First-principles data

HfZrGe2O8 (I-4), Ge-site Si (site 1 of 2), site fraction 1/4
functional: PBE
unit-cell parameter a: 4.867 Å
c: 10.63 Å
⟨d⟩ from the doped site to its 4 NNs: 1.681 Å
change in cell volume per atom: -1.520 %

MgZnTe2 (R3m)
functional: PBEsol
unit-cell parameter a: 4.404 Å
c: 21.84 Å
density: 4.683 g cm⁻³
mean NN distance: 2.669 Å
mean nearest-neighbour (NN) distance of zinc for a coordination number of 4: 2.663 Å

Sc2InGaO6 (P-3m1)
functional: PBE
unit-cell parameter a: 3.402 Å
c: 12.59 Å

SnGeSiN4 (Pm)
functional: PBE
unit-cell parameter a: 8.043 Å
b: 3.152 Å
c: 8.177 Å